DFT results

Sn$_{2}$Si$_{2}$CGe$_{3}$ (Amm2, No. 38), +1.5% uniaxial strain along [010] by DFT (PBEsol) → first-shell Sn bond distance (max.) 2.536 Å, mean transverse strain ε$_{trans}$ -0.601 %
Si5Ge2Sn3 (Cm), +2% biaxial strain in the (001) plane by DFT (PBEsol) → first-shell Sn bond distance (max.) 2.819 Å, perpendicular strain ε$_{⊥}$ along the (001) normal -1.569 %
Sn3GeSi8 (Cm), +1% uniaxial strain along [010] by DFT (PBEsol) → first-shell Sn bond distance (max.) 2.617 Å, mean transverse strain ε$_{trans}$ -0.237 %
ReSnSe$_{2}$Te$_{2}$ (Pm, No. 6), at 4.5 GPa by r2SCAN+rVV10 → first-shell Sn bond distance (max.) 3.018 Å, dilatation ΔV/V -8.921 %
SnGeSeTe (Pmn21), -0.75% uniaxial strain along [100] by rev-vdW-DF2 → first-shell Sn bond distance (max.) 3.466 Å, mean transverse strain ε$_{trans}$ 0.285 %
ordered Sn$_{0.25}$Si$_{0.75}$O$_{2}$ (C2/m, No. 12), -3% biaxial strain in the (010) plane by r2SCAN meta-GGA → first-shell Sn bond distance (max.) 2.006 Å, perpendicular strain ε$_{⊥}$ along the (010) normal 1.905 %
SnGeSi2O8 (P1), -0.5% biaxial strain in the (001) plane by DFT (PBE) → first-shell Sn bond distance (max.) 1.977 Å, perpendicular strain ε$_{⊥}$ along the (001) normal 0.139 %
lead titanium tin oxide (Pb$_{2}$TiSnO$_{6}$) (Pmm2, No. 25), +1% biaxial strain in the (001) plane by DFT (PBE) → first-shell Sn bond distance (max.) 2.178 Å, perpendicular strain ε$_{⊥}$ along the (001) normal -1.639 %
ordered Sn$_{0.25}$Ge$_{0.375}$Si$_{0.375}$ (Pm, No. 6), +1.2% biaxial strain in the (001) plane by r2SCAN meta-GGA → first-shell Sn bond distance (max.) 2.639 Å, perpendicular strain ε$_{⊥}$ along the (001) normal -0.492 %
In-Sn compound In$_{6}$Sn (C2/m, No. 12), +0.75% biaxial strain in the (001) plane by DFT (PBEsol) → first-shell Sn bond distance (max.) 3.434 Å, perpendicular strain ε$_{⊥}$ along the (001) normal -0.535 %
lead tin telluride (PbSnTe$_{2}$) (Pmma, No. 51), -0.5% biaxial strain in the (001) plane by r2SCAN meta-GGA → first-shell Sn bond distance (max.) 3.221 Å, perpendicular strain ε$_{⊥}$ along the (001) normal 0.600 %
Sn6S5Se (Amm2), -3% biaxial strain in the (001) plane by rev-vdW-DF2 → first-shell Sn bond distance (max.) 2.912 Å, perpendicular strain ε$_{⊥}$ along the (001) normal 1.727 %
Si2GeSn (Pmm2) by DFT (PBEsol) → first-shell Sn bond distance (max.) 2.596 Å
SnPtS4 (P2/m), -1% biaxial strain in the (100) plane by PBE+D3(BJ) → first-shell Sn bond distance (max.) 2.568 Å, perpendicular strain ε$_{⊥}$ along the (100) normal 1.479 %
Na6Sn2S7 (C2/c), -2.25% biaxial strain in the (100) plane by DFT (PBE) → first-shell Sn bond distance (max.) 2.471 Å, perpendicular strain ε$_{⊥}$ along the (100) normal 3.592 %
cadmium metastannate (C2/m, No. 12), +1.2% uniaxial strain along [010] by r2SCAN meta-GGA → first-shell Sn bond distance (max.) 2.266 Å, mean transverse strain ε$_{trans}$ -0.384 %
ordered SnS$_{1.5}$Se$_{0.5}$ (Ima2, No. 46), +1% biaxial strain in the (001) plane by DFT (PBE) → first-shell Sn bond distance (max.) 2.733 Å, perpendicular strain ε$_{⊥}$ along the (001) normal -0.477 %
Sn$_{2}$Ge$_{3}$SiN$_{8}$ (Pm, No. 6), +2% biaxial strain in the (001) plane by DFT (PBE) → first-shell Sn bond distance (max.) 2.110 Å, perpendicular strain ε$_{⊥}$ along the (001) normal -1.362 %
tin tungsten oxide (SnWO$_{5}$) (Pmn2$_{1}$, No. 31), at 6 GPa by r2SCAN meta-GGA → first-shell Sn bond distance (max.) 2.043 Å, dilatation ΔV/V -3.090 %
Sr-Al-Sn compound Sr$_{3}$Al$_{2}$Sn$_{2}$ (Immm, No. 71), +3% biaxial strain in the (001) plane by DFT (PBEsol) → first-shell Sn bond distance (max.) 2.747 Å, perpendicular strain ε$_{⊥}$ along the (001) normal -1.425 %
SnGe9 (Imm2), -2% biaxial strain in the (100) plane by r2SCAN meta-GGA → first-shell Sn bond distance (max.) 2.596 Å, perpendicular strain ε$_{⊥}$ along the (100) normal 0.945 %
ordered Sn$_{0.125}$Ge$_{0.875}$ (Amm2, No. 38), +1% uniaxial strain along [100] by DFT (PBEsol) → first-shell Sn bond distance (max.) 2.599 Å, mean transverse strain ε$_{trans}$ -0.236 %
Sn2Ge3Se2Te3 (Cm), +3% biaxial strain in the (001) plane by DFT (PBEsol) → first-shell Sn bond distance (max.) 3.278 Å, perpendicular strain ε$_{⊥}$ along the (001) normal -1.154 %
Pb$_{3}$GeSn$_{2}$ (Imm2, No. 44) by r2SCAN meta-GGA → first-shell Sn bond distance (max.) 2.931 Å